Simulation summary

When CoMnGe (Ima2) is calculated with r2SCAN, the mean atoms-in-molecules (AIM) basin volume for Mn is 11.0 Å³, the mean atoms-in-molecules (AIM) basin volume for Co is 12.3 Å³ and the mean atoms-in-molecules (AIM) basin volume for Ge is 15.5 Å³.

When Ba<sub>2</sub>HOBr (Cmme) is calculated with r2SCAN+rVV10, the average Bader charge of Ba is 1.47 e, the average Bader charge of O is -1.40 e, the average Bader charge of H is -0.70 e and the average Bader charge of Br is -0.83 e.

We ran r2SCAN on Ga<sub>2</sub>CuMg<sub>3</sub>Y<sub>3</sub> (P-62m) and found that its minimum Mg–Cu interatomic distance is 2.78 Å, its minimum Mg–Ga interatomic distance is 2.83 Å and its minimum Y–Cu interatomic distance is 3.03 Å.

We ran r2SCAN+rVV10 on TlHg<sub>2</sub>Br (Cmcm) and found that its bromine 4p band centre (filled states only, Fermi level at zero) is -3.22 eV.

When Y2Cu16Zn (R3m) is calculated with r2SCAN, the worst-axis ρ<sub>0λ</sub> is 12.4 ×10⁻¹⁶ Ω m².

When FeNa<sub>3</sub>H<sub>7</sub> (P4<sub>2</sub>/mnm) is calculated with r2SCAN shifted to the HSE06 gap, the long-wavelength index of refraction is 1.73, the high-frequency dielectric constant ε<sub>∞</sub> is 3.00, the index of refraction n for 589 nm light is 1.77, the long-wavelength refractive-index anisotropy is 0.027, the refractive-index anisotropy at 589 nm is 0.027 and the Abbe no. is 31.

We ran r2SCAN+rVV10 on AgK<sub>2</sub>CsI<sub>4</sub> (Cmcm) and found that its average Bader charge of Cs is 0.83 e, its average Bader charge of K is 0.82 e, its average Bader charge of Ag is 0.31 e and its average Bader charge of I is -0.70 e.

When Nb<sub>2</sub>Cr<sub>2</sub>BaO<sub>11</sub> (C2) is calculated with r2SCAN+U, the K/G is 1.31, the longitudinal elastic wave velocity (v<sub>l</sub>) is 4.64 km/s, the transverse elastic wave velocity v<sub>t</sub> is 2.86 km/s, the mean sound speed is 3.15 km/s, the Debye temperature is 377 K and the minimum lattice thermal conductivity is 0.93 W/m-K.

We ran r2SCAN on RaLi<sub>4</sub>B<sub>2</sub>N<sub>4</sub> (C2/c) and found that its energy spacing of the two uppermost valence bands is 0.32 eV.

We ran r2SCAN+rVV10 shifted to the HSE06 gap on C<sub>14</sub>H<sub>22</sub>CoN<sub>4</sub>O<sub>12</sub> (P-1) and found that its long-wavelength index of refraction is 1.64, its high-frequency dielectric constant ε<sub>∞</sub> is 2.68, its index of refraction n for 589 nm light is 1.66, its long-wavelength refractive-index anisotropy is 0.282, its refractive-index anisotropy at 589 nm is 0.309 and its Abbe no. is 37.

When Mn<sub>2</sub>BiTlCl<sub>8</sub> (P-1) is calculated with r2SCAN+U+rVV10, the formation energy per atom is -1.33 eV/atom.

We ran r2SCAN on ZnCeCs<sub>2</sub>O<sub>4</sub> (I-4) and found that its V<sub>zz</sub> at the O nucleus is 2.91 ×10²¹ V/m², its asymmetry parameter of the electric field gradient at O is 0.88, its magnitude of C<sub>Q</sub>(O) is 1.80 MHz and its highest NQR transition frequency for O is 0.487 MHz.

We ran r2SCAN+rVV10 shifted to the HSE06 gap on PrGdCl3 (C2/m) and found that its refractive index at 589 nm at 6° to the c axis is 2.47, its refractive index at 589 nm nearly parallel to a* is 2.35 and its n (E ∥ b, λ = 589 nm) is 4.32.

When BeAsH (Pmc21) is calculated with r2SCAN, the energy spacing of the two uppermost valence bands is 1.28 eV.

When CdHg<sub>2</sub>SrF<sub>8</sub> (I-4m2) is calculated with r2SCAN shifted to the HSE06 gap, the threshold energy for direct absorption of 1 per micrometer is 4.90 eV, the calculated energy difference ΔE (absorption onset minus band gap) is 0.88 eV, the threshold energy for direct absorption of 10 per micrometer is 5.49 eV, the optical absorption coefficient for vertical transitions at a wavelength of 589 nm is 0.00 per μm and the ideal solar cell efficiency for a 0.5 μm thick absorber with direct absorption only is 0.0 %.

We ran r2SCAN+rVV10 on ReC<sub>2</sub>O<sub>2</sub>I<sub>2</sub> (R-3) and found that its calculated minimum direct band gap is 1.11 eV and its calculated E<sub>g</sub>^SOC is 0.85 eV.

When Sc4PdAl12 (Im-3m) is calculated with r2SCAN, the mean atoms-in-molecules (AIM) basin volume for Sc is 12.1 Å³, the mean atoms-in-molecules (AIM) basin volume for Pd is 32.3 Å³ and the mean atoms-in-molecules (AIM) basin volume for Al is 17.8 Å³.

When AuAg<sub>3</sub>Ba<sub>3</sub> (C2/m) is calculated with r2SCAN, the minimum Ag–Ag interatomic distance is 2.76 Å, the minimum Ag–Au interatomic distance is 2.81 Å, the minimum Ba–Au interatomic distance is 3.38 Å and the minimum Ba–Ag interatomic distance is 3.41 Å.

We ran r2SCAN on Al<sub>3</sub>MgLa<sub>12</sub> (P4/mmm) and found that its R at λ = 450 nm is 68 %, its R at λ = 550 nm is 71 %, its R at λ = 633 nm is 71 % and its R at λ = 650 nm is 70 %.

We ran r2SCAN on Hf<sub>3</sub>N<sub>4</sub> (R-3m) and found that its Hf 5d PDOS per atom integrated over occupied states is 2.0, its centre of gravity of the occupied Hf 5d states with respect to the top of the valence band is -4.11 eV, its N 2p PDOS per atom integrated over occupied states is 4.2 and its centre of gravity of the occupied N 2p states with respect to the top of the valence band is -3.44 eV.

When Sn<sub>3</sub>SrCs<sub>4</sub>Te<sub>9</sub> (R3) is calculated with r2SCAN+rVV10, the centre of gravity of the occupied Te 5s states with respect to the top of the valence band is -10.12 eV, the Te 5p PDOS per atom integrated over occupied states is 4.7 and the centre of gravity of the occupied Te 5p states with respect to the top of the valence band is -1.40 eV.

When Cu<sub>2</sub>GeSeS<sub>2</sub> (Imm2) is calculated with r2SCAN, the ε<sub>2</sub> at 0.5 eV excluding the intraband (Drude) term is 3.9, the ε<sub>2</sub> at 0.75 eV excluding the intraband (Drude) term is 3.9, the ε<sub>2</sub> at 1 eV excluding the intraband (Drude) term is 5.0, the ε<sub>2</sub> at 1.25 eV excluding the intraband (Drude) term is 5.1, the ε<sub>2</sub> at 1.5 eV excluding the intraband (Drude) term is 5.2 and the ε<sub>2</sub> at 2 eV excluding the intraband (Drude) term is 6.4.

We ran r2SCAN+rVV10 on SnSc<sub>3</sub>Cs<sub>3</sub>S<sub>8</sub> (R-3m) and found that its m<sub>h</sub>* (ab plane) is 0.62 m_0 and its c-axis hole effective mass is 9.6 m_0.

We ran r2SCAN+U on ScMnF<sub>7</sub> (P2<sub>1</sub>) and found that its calculated band-gap energy is 3.08 eV.